Simulation summary

HSE06 gives the (001) surface of PtS2 [Fd-3m] (7.5 Å thick film) a VBM depth below vacuum of 5.97 eV. HSE06 predicts that Hf4IrAu [P4/mmm] has a density of electronic states g(E) within roughly 0.2 eV on either side of the Fermi level of 0.358 states/eV per atom. TPSS predicts that the (100) surface of KAuSe [Cmcm] (9.7 Å film) (remark: doubtful: it includes the strain energy of another functional's geometry) has an E_surf of 0.15 J/m2. r2SCAN+rVV10 gives the (11-20) surface of HNiOCl [P6_3mc] (6.6 Å thick film) a magnetization M of 0.50 μB per atom. PBEsol predicts that the (100) surface of Y4Al2O [I4/mmm] (4.5 Å thick film) has a density of electronic states g(E) within roughly 0.2 eV on either side of the Fermi level of 0.876 states/eV per atom. DD-RSH-CAM predicts that an Ag substitutional on K (AgK) in KCuS [P6_3/mmc] (site fraction 1/8) has a calculated largest eigenvalue gap in the neighborhood of the Fermi level of 1.726 eV and a calculated HOMO-LUMO gap of 1.726 eV. PBEsol gives Zr5TiO8 [Cmmm] a density of electronic states g(E) within roughly 0.4 eV on either side of the Fermi level of 0.288 states/eV per atom and an energy of mixing ΔE_mix (reference states: Ti3O4 and Zr3O4, both in space group I4/mmm) of 13.62 meV per atom. r²SCAN predicts that Ag substituting for Pt in Hf6PtSn [Pm-3] (1 in 4) has a substitution energy E_sub of 2.30 eV. r2SCAN+SOC gives BaTiH4 [R-3m] (remark: doubtful: the cell's symmetry or starting geometry may have kept it from a lower structure) a density of electronic states g(E) within roughly 0.4 eV on either side of the Fermi level of 0.451 states/eV per atom. r²SCAN gives the (010) surface of In5AsSb4 [Imm2] (11.4 Å film) an avg. NN distance rNN of 2.755 angstrom, a film thickness (nucleus to nucleus) of 9.604 angstrom and a shortest nearest-neighbor distance of 2.686 angstrom. HSE06 predicts that a Bi substitutional on Zn (BiZn) (site 4 of 5) in 15R-ZnS [R3m] (site fraction 1/15) (remark: doubtful: a missing or small moment may come from starting with too little spin, or none) has a calculated largest eigenvalue gap in the neighborhood of the Fermi level of 1.483 eV and a calculated HOMO-LUMO gap of 0.000 eV. When undoped ZnS (phase not stated) is measured, the band gap is 3.68 eV (300 K, direct). HSEsol predicts that the (010) surface of Mg3In2Ga [Cmmm] (13.6 Å thick film) has a calculated electronic band gap of 0.00 eV. HSE06 predicts that the (101) surface of Co2Pt3Cu [P4/mmm] (5.2 Å film) has a magnetization M of 0.95 μB per atom. HSE03 gives the (100) surface of InAl2As2Sb [I-4m2] (6.3 Å thick film) a VBM depth below vacuum of 5.20 eV. r²SCAN predicts that ZrTaSi [I4/mmm] has an atomic volume of 18.1 Å³/atom. PET-OMat-S (machine-learned potential) predicts that the (11-20) surface of Al2BPAs2 [P3m1] (5.6 Å thick film) has an E_surf of 0.34 J/m2.